DFT results

At the RPBE ΔSCF on r2SCAN+rVV10 geometries level, a surface Ru atom (bonded to H, 6 Al and 4 Ru; 0.1 Å above the adsorbate-free surface's top heavy atom) beside reacted SiH2(NMe2)2 (split into C4H12N2Si (on Al and Ru) and 2 × H (on Ru)) on pristine RuAl (110) facet (coverage 1.00 per nm²) (remark: its lab check passed, but had no case like this; other products may be lower) shows a Ru 3d5/2 chemical shift referenced to the substrate's own Ru 3d5/2 line of -0.07 eV.